We ran r2SCAN with a full core hole on an O atom (neighbours Ga at 1.95 Å (which has 5 O), In at 2.10 Å (6 O), In at 2.11 Å (6 O); 3.62 Å from the defect) at an O vacancy (charge 0; the missing O was bonded to 2 In and 1 Ga; nearest metals Ga at 1.6 Å, In at 1.9 Å, In at 2.4 Å, Ga at 3.0 Å and Ga at 3.4 Å) in amorphous In-Ga oxide (In:Ga = 1:2) (1 eV broadening, energy scale calibrated to ZnO's measured peak) (remark: such values missed their lab check; a learned potential made the glass) and found that its O K-edge onset energy (σ = 0.25 Mb) is 531.47 eV, its O K-edge XAS intensity-weighted average energy (IWAE, 528–548 eV) is 538.34 eV, its E_peak (O K-edge XAS, peak 1 of 4) is 533.3 eV, its energy position of oxygen K-edge XANES peak 2 of 4 is 537.8 eV, its O K-edge absorption peak energy (3rd of 4 peaks) is 540.3 eV and its 4th peak energy in O K-XANES (of 4 peaks) is 545.1 eV.
We ran DFT-r2SCAN on W diffusion along the coincidence interface of Mo(110) with Si-terminated 3C-SiC(111) (matched at 6:5 surface cells, rotated by 19.5°, SiC strained by 2.3% and 0.2%) (remark: this method missed its lab check; an idealized interface; may depend on the cell's width) and found that its migration barrier of the W_Mo–V_Mo complex in the [-111] direction is 2.53 eV, its migration barrier of the W_Mo–V_Mo complex in the [1-12] direction is 2.53 eV, its W interstitial/interstitialcy migration energy, [-111] direction is 1.38 eV and its W interstitial/interstitialcy migration energy, [1-12] direction is 2.10 eV.
When a surface Ta atom (bonded to 10 Ta, and to 2 Cl of the adsorbate; 0.2 Å above the adsorbate-free surface's top heavy atom; one of 2 alike) beside the adsorbed product of the step TiCl3* → TiCl2* + Cl* (earlier: TiCl4 dissociates at its bond to Cl) on adsorbate-free Ta(110) (θ = 0.81 nm⁻²) is calculated with RPBE ΔSCF on r2SCAN+rVV10 geometries (remark: its lab check passed, but had no case like this; may be in another magnetic state; the product may have lower forms), the Ta 4f7/2 binding energy (referenced to the Fermi level, calibrated to one measured line) is 22.33 eV and the Ta 4f7/2 chemical shift referenced to the substrate's own Ta 4f7/2 line is 0.76 eV.
When GaN(0001), with NH2 on three in four of the top Ga atoms and NH3 on the rest, after replacing 2.9 NH2 per nm² by Br (1.05 nm² cell) is calculated with r2SCAN+rVV10 (remark: a rebuilt layer, which a real surface needn't reach; from a provisional projection; the polar slab has an unscreened field), the initial-state average ICOHP of the back bonds to N left unbroken, for surface Ga that gains 1 added Br neighbours is -5.62 eV and the average Ga-N back-bond ICOHP after surface modification (unbroken bonds, surface Ga with 1 added Br) is -5.89 eV.